Simulation summary

With HSE, we obtain for AcYFr₂S₄ (R3̄m) a calculated lowest direct bandgap of 3.53 eV. Calculations on CaOHF (Pnma) with the Bethe-Salpeter equation (on r2SCAN's bands, from G0W0's gap) yield a calculated first bright exciton energy (based on the G0W0 gap) of 7.20 eV. With r2SCAN+rVV10 with independent particles and HSE06's gap, where absorption reaches 1 per μm, we obtain for K₂S (Pnma) an optical absorption edge taken at α = 1 μm⁻¹ of 3.54 eV. Calculations on GaCa₂GeN (P2₁/m) with r²SCAN yield a low-frequency dielectric constant of 21.9. Calculations on Mo₂ZnLi₂N₄ (P3̄m1) with HSE yield a calculated lowest direct bandgap of 2.37 eV. With a learned potential, at 300 K with vibrations, on a structure that the potential relaxed and DFT didn't, we obtain for Zr₅Hf (P6̄2m) a mean atomic volume at T = 300 K from a machine-learned force field with lattice vibrations of 23.07 Å³/atom. With r2SCAN+D4, we obtain for delta-CdI₂O₆ a low-frequency dielectric constant of 10.0. With r²SCAN, we obtain for Zn₄P₂Se (I4̄m2) (temperature: 300, doping: 18) an n-type conductivity effective mass (10¹⁸ cm⁻³, 300 K) of 0.17 m₀, a N_v*K* (n-type, n = 10¹⁸ cm⁻³, T = 300 K) of 1.0, a peak thermoelectric power factor (PF) for electrons along the most favorable axis at 300 K with a constant relaxation time of 10 fs of 10.6 μW/(cm K²), a conductivity mass m_cond at 300 K and a hole density of 10¹⁸/cm³ of 0.40 m₀, a hole complexity factor at p = 10¹⁸ cm⁻³ and T = 300 K of 3.3 and a maximum p-type power factor along the best axis at 300 K (τ = 10 fs) of 11.9 μW/(cm K²). Calculations on NbSe₂I₂ (P1̄) with r2SCAN+rVV10, averaged at 300 K yield an average hole effective mass of 1.92 m₀. Calculations on BiAlPo (R3̄m) with r2SCAN+rVV10 yield a mean atomic volume of 35.1 Å³/atom. Calculations on zincblende PdH with linear response in r2SCAN yield an electron-phonon interaction constant λ of 0.38. With r2SCAN+D4, we obtain for AgLaSeCl₂ (Cmcm) a magnetic moment per atom of 0.00 μB per atom.